Task: estimate the r2SCAN result for Rb2Cu2Si8O19 (P2_1/m).
Answer: bulk modulus K 34 GPa

Q: What does r²SCAN+rVV10 give for BaBi5 (Immm)?
A: The bulk modulus K is 38 GPa.

Q: What does r²SCAN+rVV10 give for C5H10ClN3 (P21/c)?
A: The bulk modulus K is 16 GPa.

Q: What does r2SCAN give for Sc2CuGa (Fm-3m)?
A: The bulk modulus K is 92 GPa.